Computed values

α-cristobalite SiO2(101) slab with 4.9 surface NH2 sites per nm², reaction N-H* + InMe3 → N-InMe2* + CH4 (first ligand exchange), periodic cell with a 1.63 nm² cross section
functional: RPBE//r²SCAN+rVV10
remark: not checked against measurements; the surface is metastable, as it has a lower form
adsorption energy before reaction (negative if bound): -0.21 eV
reaction energy (from the separated reactants to the separated products): -0.39 eV
reaction energy (from the separated reactants to the separated products, at the best site found): -0.64 eV
reaction energy (from the separated reactants to the adsorbed products, before desorption): -0.26 eV
desorption energy of the gaseous product: -0.13 eV

clean distorted cubic TaN(100) surface with an adsorbed Ti_5 cluster
functional: GGA-PBEsol
remark: a soft, vacancy-free slab, unlike the real crystal; the same calculation in r2SCAN+rVV10 missed its lab check; reactions weren't searched for, so a lower one may exist
energy of a form that breaks surface bonds, relative to the lowest intact form: -1.26 eV

hcp-Ru symmetric tilt GB, GB plane (1 1 -2 12), tilt axis [1-100]
functional: GGA-PBEsol
remark: the same calculation in r2SCAN missed its lab check
grain boundary energy: 2.226 J/m²

β-Si3N4 in P63/m, interstitial Ta, charge +2, spin 3/2, about S6 symmetry, nucleus: Si with 4 N at 1.72 to 1.74 Å, 4.55 Å from the atom with the most spin, mean of 6 alike
functional: PBEsol on HSE06 geometries
remark: the isotropic part lacks core polarization
isotropic ²⁹Si hyperfine coupling a: -0.64 MHz
axial ²⁹Si hyperfine coupling b (A∥ = a + 2b): 0.14 MHz

Si(111) with one H on each top Si atom, etch step (*Si)SiH2(OH) → *Si(OH) + SiH2(g) (SiH2 leaving), lateral cell area of 1.15 nm²
functional: ωB97M-V//r²SCAN+rVV10 with a CCSD(T) cluster correction
remark: r2SCAN+rVV10 missed its lab check on barriers; the products lie above the transition state; the saddle covers only part of the step
activation barrier: 2.03 eV

Ta at the Σ11 (332)[1-10] symmetric tilt grain boundary in bcc Mo, substituting for Mo, 1.07 solute atoms per nm²
functional: r²SCAN
shortest Ta-Mo distance: 2.72 Å
Bader charge of the Ta solute: 0.68 e
expansion normal to the boundary, relative to the clean one: 0.00 Å

Al(CH3)Br2 adsorbed on Al-terminated γ-TiAl(110)
functional: detailed balance with unit sticking on RPBE//rev-vdW-DF2
remark: the same calculation in rev-vdW-DF2 missed its lab check on binding energies; some starts fell apart, so it may be short-lived
log10 of the desorption rate constant in s⁻¹ (200 °C): 7.5
log10 of the desorption rate constant in s⁻¹ (300 °C): 9.2
log10 of the desorption rate constant in s⁻¹ (400 °C): 10.3

conversion of adsorbed Mo(NH)Cl3 to adsorbed Mo(HCl)NCl2 on Mo/N-terminated β-Mo2N(001)
functional: harmonic transition-state theory on r²SCAN+rVV10//rev-vdW-DF2
remark: the same calculation in rev-vdW-DF2 missed its lab check on barriers; the program warned about an electronic state; no saddle was found on the path
log10 of the forward rate constant in s⁻¹ (200 °C): -9.1
log10 of the forward rate constant in s⁻¹ (300 °C): -4.9
log10 of the forward rate constant in s⁻¹ (400 °C): -1.9

N_O in a-InGaZnO4 (cooling rate 3 K/ps), O site originally coordinated by Zn (1.97 Å) and three In (2.10, 2.27, 2.45 Å), EF at the CBM, referenced to ½N2 and ½O2
functional: HISS
remark: a learned potential made the glass; not checked against measurements, and a related check on crystals missed; one site in one model
formation energy (charge +1): 6.27 eV
formation energy (charge -1): 3.66 eV

gas-phase cleavage of the parent ion SbH2(NCO)⁺ into the fragment ion SbH(NCO)⁺ and atomic H
functional: ωB97M-V//ωB97X-D3(BJ)
remark: not checked against measurements
dissociation energy at 0 K: 1.53 eV

[Hg(C2H3N3)(OH)(H2O)]⁺ dissolved in water, T-shaped, singlet, ligand bound by 1 ring N, protonated at ring N; ligand, in any protonation state: 1,2,4-triazole
functional: B3LYP-D4/C-PCM with no outer waters
highest harmonic wavenumber: 3841 cm-1

non-crystalline In–Ga–Zn oxide with [In]:[Ga]:[Zn] = 5:1:6, O atom (bonded to 4 Zn; 3.05 Å from the defect) at an O vacancy holding one H (charge -1; as H on metal; the missing O was bonded to 2 In and 2 Zn; nearest metals Zn at 1.9 Å, In at 2.1 Å, In at 2.1 Å, Zn at 2.5 Å and In at 3.2 Å)
functional: r²SCAN
remark: such values missed their lab check; a learned potential made the glass; it may ionize in a larger cell; metals trap two of the electrons, and in HSE06 such forms are almost never as stable as charge +1
quadrupole coupling C_Q of ¹⁷O: -1.51 MHz
field-gradient asymmetry η: 0.35

the reaction CH3NCH* → CH3N* + CH* on W(110)
functional: harmonic transition-state theory on RPBE//rev-vdW-DF2
log10 of the forward rate constant in s⁻¹ (200 °C): 7.4
log10 of the forward rate constant in s⁻¹ (300 °C): 8.4
log10 of the forward rate constant in s⁻¹ (400 °C): 9.1
log10 of the backward rate constant in s⁻¹ (300 °C, per site at unit coverages): -3.9

thermal ALD of Ir on Ir(111) from Ir(acac)(CO)2, then O2, then CH3OH, doses: 10 Pa for 2 s then 100 Pa for 10 s then 100 Pa for 10 s, with 5 s purges, acac: acetylacetonate
functional: a mean-field microkinetic model on r²SCAN+rVV10//rev-vdW-DF2 (worse than guessing on published processes)
remark: this model missed its lab check; the model has no sink for the precursor's carbon, so any that stays limits growth; self-limited growth, with solid C favoured
net Ir growth per cycle (200 °C): 0.36 atoms/nm²

bare Cu(111), reaction Ru(tmm)(CO)3 → Ru(tmm)(CO)2* + CO* (Ru(tmm)(CO)3 = tricarbonyl(trimethylenemethane)ruthenium) at a full inhibitor layer of iodoethane (bound by EtI → C2H5* + I*; 2.7 per nm²), less one molecule per cell,, 1.48 nm² cell, gas at 10 Pa
functional: transition-state theory on optB88-vdW//r²SCAN+rVV10
remark: not checked against measurements; the inhibitors move aside, over an unknown barrier; the product can fall back, so it assumes a further step that takes 1 s; with estimated vibrations
log10 of the net rate per site in s⁻¹, ignoring competing reactions (150 °C): -4.2
log10 of the net rate per site in s⁻¹, ignoring competing reactions (250 °C): -5.9
log10 of the net rate per site in s⁻¹, ignoring competing reactions (350 °C): -7.0

the gas-phase reaction GeH3Br → GeH2Br + H
functional: PBE0-D3(BJ)
bond dissociation enthalpy at 298 K: 330.3 kJ/mol
reaction entropy at 298 K and 1 bar: 126 J/(mol K)